Simulation summary

In the lab, AlN (P63mc) shows a band gap of 6.2 eV (2H, direct). According to GW (G0W0@PBEsol), w-AlN has a calculated Eg of 5.8 eV.

According to HSE06@PBE, ordered Hg0.25Mg0.75S0.5Se0.5 in Pmm2 has a calculated Eg of 2.3 eV.

According to PBE+D3(BJ), AlNbAs2Cl2 in P2/m (on the lattice of AlNbAs2Br2) has a calculated Eg of 0.0 eV.

At the hybrid DFT (HSE06) level, ordered Cd0.5Hg0.5Se in R3m shows a calculated Eg of 0.6 eV.

According to DFT-PBEsol, VSiC2 in P3m1 (+0.8% (0001) biaxial strain) has a calculated Eg of 0.0 eV.

At the PBE+D3(BJ) level, Sb2STe2 in R3m (-0.5% (0001) biaxial strain) (remark: doubtful: the k-points may have missed a band edge, or a crossing of bands) shows a calculated Eg of 0.4 eV.

According to DFT (r2SCAN), SnGeSi in P3m1 (+2.4% uniaxial strain along [0001]) has a calculated Eg of 0.0 eV.

At the DFT-PBEsol level, Cd2SeTe in P-4m2 shows a calculated Eg of 0.4 eV.

At the DFT-PBEsol level, a sheet of Sc2SeTe2 (+2.4% uniaxial strain in its plane, at right angles to a shortest lattice vector) shows a calculated Eg of 0.5 eV.

According to hybrid DFT (HSE06), In2GaAs3 in Imm2 (in the unit cell of In2GaP3) has a calculated Eg of 1.4 eV.

At the DFT-PBEsol level, Ge2COS in Cc (-0.75% (001) biaxial strain) shows a calculated Eg of 1.6 eV.

At the MS2 level, BVO4 in I-4 (at 2 GPa) shows a calculated Eg of 3.3 eV.